DFT results

compound; symmetry; theory; result
hexagonal Mg₃RhAu₂Ga₃; P6̄2m; r²SCAN; "Ga 4p electron count per atom (filled states) 2.6; occupied Ga 4p band centre relative to E_F -3.38 eV"
monoclinic C₂H₄N₄O₂S₂; P2₁/c; r2SCAN+rVV10; "C 2p electron count per atom (filled states) 2.2; occupied C 2p band centre relative to the VBM -5.32 eV; H 1s electron count per atom (filled states) 0.5; occupied H 1s band centre relative to the VBM -8.04 eV; O 2p electron count per atom (filled states) 4.8; occupied O 2p band centre relative to the VBM -3.79 eV"
Co2TeSe3; C2/m; r2SCAN+rVV10; "Se 4p electron count per atom (filled states) 4.3; occupied Se 4p band centre relative to E_F -3.52 eV"
KBiZn2Cl8; R-3; r2SCAN+rVV10; "K 3p electron count per atom (filled states) 6.0; occupied K 3p band centre relative to the VBM -12.00 eV; Bi 6s electron count per atom (filled states) 2.0; occupied Bi 6s band centre relative to the VBM -9.27 eV; Bi 6p electron count per atom (filled states) 1.8; Zn 3d electron count per atom (filled states) 10"
triclinic BaCaBiAmO₆; P1̄; r²SCAN; "Am 6d electron count per atom (filled states) 1.6; occupied Am 6d band centre relative to the VBM -3.48 eV; Am 5f electron count per atom (filled states) 5.9; occupied Am 5f band centre relative to the VBM -1.29 eV; O 2p electron count per atom (filled states) 4.9; occupied O 2p band centre relative to the VBM -2.59 eV"
monoclinic La₃Co₂Ga₃; C2/m; r²SCAN; "La 5d electron count per atom (filled states) 2.2; occupied La 5d band centre relative to E_F -2.27 eV; La 4f electron count per atom (filled states) 0.2; occupied La 4f band centre relative to E_F -1.36 eV; Co 3d electron count per atom (filled states) 7.9; occupied Co 3d band centre relative to E_F -1.68 eV"
monoclinic C₁₄H₁₄ClNO₅; P2₁; r2SCAN+rVV10; "C 2p electron count per atom (filled states) 2.7; occupied C 2p band centre relative to the VBM -5.22 eV; H 1s electron count per atom (filled states) 0.7; occupied H 1s band centre relative to the VBM -5.53 eV; O 2p electron count per atom (filled states) 4.4; occupied O 2p band centre relative to the VBM -4.43 eV"
triclinic Ra(PF₆)₂; P1; r2SCAN+rVV10; "P 3p electron count per atom (filled states) 0.8; occupied P 3p band centre relative to the VBM -5.23 eV; F 2p electron count per atom (filled states) 5.6; occupied F 2p band centre relative to the VBM -2.20 eV"
Zr3Fe; C2/m; r²SCAN; "Zr 4d electron count per atom (filled states) 3.1; occupied Zr 4d band centre relative to E_F -1.60 eV; Fe 3d electron count per atom (filled states) 6.9; occupied Fe 3d band centre relative to E_F -2.01 eV"
triclinic C₁₇H₁₂BrFN₂O₂; P1̄; r2SCAN+rVV10; "N 2p electron count per atom (filled states) 3.3; occupied N 2p band centre relative to the VBM -6.00 eV; Br 4p electron count per atom (filled states) 5.0; occupied Br 4p band centre relative to the VBM -2.69 eV; F 2p electron count per atom (filled states) 5.2; occupied F 2p band centre relative to the VBM -6.26 eV"
tetragonal Ti₂OsPdSb₂; I4̄2d; r²SCAN; "Ti 3d electron count per atom (filled states) 2.8; occupied Ti 3d band centre relative to the VBM -1.61 eV; Os 5d electron count per atom (filled states) 7.3; occupied Os 5d band centre relative to the VBM -2.34 eV; Pd 4d electron count per atom (filled states) 9.2; occupied Pd 4d band centre relative to the VBM -4.08 eV"
monoclinic NaAgPuS₃; P2₁/m; r²SCAN; "Ag 4d electron count per atom (filled states) 9.8; occupied Ag 4d band centre relative to the VBM -3.34 eV; Pu 6d electron count per atom (filled states) 2.4; Pu 5f electron count per atom (filled states) 5.1; occupied Pu 5f band centre relative to the VBM -1.41 eV; S 3p electron count per atom (filled states) 4.7"
monoclinic Na₂Ni(CO₃)(SO₄); P2₁/m; r2SCAN+U; "Ni 3d electron count per atom (filled states) 8.2; occupied Ni 3d band centre relative to the VBM -3.03 eV; C 2p electron count per atom (filled states) 1.4; occupied C 2p band centre relative to the VBM -5.97 eV; S 3p electron count per atom (filled states) 1.2; occupied S 3p band centre relative to the VBM -7.58 eV"
rhombohedral Ca₄Th₃UN₈; R3̄m; r²SCAN; "Th 6d electron count per atom (filled states) 1.8; occupied Th 6d band centre relative to E_F -3.67 eV; Th 5f electron count per atom (filled states) 0.6; occupied Th 5f band centre relative to E_F -2.92 eV; U 6d electron count per atom (filled states) 1.9; occupied U 6d band centre relative to E_F -3.90 eV"
Rb2KCuF6; I4/m; r²SCAN; "Rb 4p electron count per atom (filled states) 6.0; occupied Rb 4p band centre relative to the VBM -7.58 eV; K 3p electron count per atom (filled states) 6.0; occupied K 3p band centre relative to the VBM -9.87 eV; Cu 3d electron count per atom (filled states) 8.7; occupied Cu 3d band centre relative to the VBM -2.98 eV"
hexagonal HoNi₄B; P6/mmm; r²SCAN; "Ho 5d electron count per atom (filled states) 2.3; occupied Ho 5d band centre relative to E_F -3.07 eV; Ni 3d electron count per atom (filled states) 8.8; occupied Ni 3d band centre relative to E_F -2.18 eV; B 2p electron count per atom (filled states) 2.7; occupied B 2p band centre relative to E_F -4.57 eV"
monoclinic FeRhAs; P2₁/m; r²SCAN; "As 4p electron count per atom (filled states) 3.6; occupied As 4p band centre relative to E_F -5.34 eV"
cubic Th(BH₄)₃; Fm3̄c; r²SCAN; "Th 6d electron count per atom (filled states) 2.1; occupied Th 6d band centre relative to E_F -6.10 eV; Th 5f electron count per atom (filled states) 0.6; occupied Th 5f band centre relative to E_F -3.90 eV; B 2p electron count per atom (filled states) 2.6; occupied B 2p band centre relative to E_F -6.55 eV"
monoclinic Au₃Zn₈; C2/m; r²SCAN; "Au 5d electron count per atom (filled states) 9.7; occupied Au 5d band centre relative to E_F -5.65 eV; Zn 3d electron count per atom (filled states) 10; occupied Zn 3d band centre relative to E_F -8.12 eV"
LaCuS2; P21/c; r²SCAN; "La 5d electron count per atom (filled states) 1.8; La 4f electron count per atom (filled states) 0.2; occupied La 4f band centre relative to the VBM -1.91 eV; Cu 3d electron count per atom (filled states) 9.7; occupied Cu 3d band centre relative to the VBM -1.98 eV; S 3p electron count per atom (filled states) 4.8"
CaAu2AlSi; I-4m2; r²SCAN; "Au 5d electron count per atom (filled states) 9.6; occupied Au 5d band centre relative to E_F -5.63 eV; Al 3p electron count per atom (filled states) 2.4; occupied Al 3p band centre relative to E_F -4.00 eV; Si 3p electron count per atom (filled states) 3.2; occupied Si 3p band centre relative to E_F -3.80 eV"
cubic Y₂ZnGa; Fm3̄m; r²SCAN; "Ga 4p electron count per atom (filled states) 2.6; occupied Ga 4p band centre relative to E_F -1.87 eV"
monoclinic Ti₄Ta₂In₃N₃; C2/c; r²SCAN; "In 5p electron count per atom (filled states) 2.3; occupied In 5p band centre relative to E_F -3.64 eV; N 2p electron count per atom (filled states) 4.1; occupied N 2p band centre relative to E_F -6.30 eV"
orthorhombic PdPtB; Pmn2₁; r²SCAN; "Pd 4d electron count per atom (filled states) 9.2; occupied Pd 4d band centre relative to E_F -3.34 eV; Pt 5d electron count per atom (filled states) 8.9; occupied Pt 5d band centre relative to E_F -3.84 eV; B 2p electron count per atom (filled states) 2.4; occupied B 2p band centre relative to E_F -5.07 eV"
monoclinic Cs₂Y₂NpS₆; C2/m; r2SCAN+rVV10; "S 3p electron count per atom (filled states) 4.8; occupied S 3p band centre relative to the VBM -1.83 eV"
tetragonal YHfCo₂; P4/mmm; r²SCAN; "Y 4d electron count per atom (filled states) 2.3; occupied Y 4d band centre relative to E_F -1.94 eV; Hf 5d electron count per atom (filled states) 3.1; occupied Hf 5d band centre relative to E_F -2.35 eV; Co 3d electron count per atom (filled states) 7.8; occupied Co 3d band centre relative to E_F -1.98 eV"
Ba2MnPd3Sb4; P-4m2; r2SCAN+rVV10; "Ba 5p electron count per atom (filled states) 6.0; occupied Ba 5p band centre relative to E_F -13.49 eV; Mn 3d electron count per atom (filled states) 5.5; occupied Mn 3d band centre relative to E_F -3.45 eV; Pd 4d electron count per atom (filled states) 9.4; occupied Pd 4d band centre relative to E_F -3.10 eV"
orthorhombic CsHgTe; Immm; r2SCAN+rVV10; "Te 5p electron count per atom (filled states) 5.1; occupied Te 5p band centre relative to the VBM -1.86 eV"
triclinic C₈H₁₀CuN₄O₆; P1̄; r2SCAN+rVV10; "N 2p electron count per atom (filled states) 3.7; occupied N 2p band centre relative to the VBM -5.96 eV; H 1s electron count per atom (filled states) 0.5; occupied H 1s band centre relative to the VBM -7.50 eV"
monoclinic Na₂CeMnSe₄; P2/m; r²SCAN; "Ce 5d electron count per atom (filled states) 2.1; Ce 4f electron count per atom (filled states) 1.0; occupied Ce 4f band centre relative to the VBM -1.24 eV; Mn 3d electron count per atom (filled states) 5.3; occupied Mn 3d band centre relative to the VBM -2.90 eV; Se 4p electron count per atom (filled states) 4.8"
Ti2Mn3Al; P4/mmm; r²SCAN; "Ti 3d electron count per atom (filled states) 3.0; occupied Ti 3d band centre relative to E_F -1.60 eV; Mn 3d electron count per atom (filled states) 5.8; occupied Mn 3d band centre relative to E_F -2.39 eV; Al 3p electron count per atom (filled states) 2.6; occupied Al 3p band centre relative to E_F -3.43 eV"
triclinic PdAlF₆; P1̄; r²SCAN; "Pd 4d electron count per atom (filled states) 7.9; occupied Pd 4d band centre relative to the VBM -2.82 eV; Al 3p electron count per atom (filled states) 0.5; occupied Al 3p band centre relative to the VBM -5.07 eV; F 2p electron count per atom (filled states) 5.6; occupied F 2p band centre relative to the VBM -3.78 eV"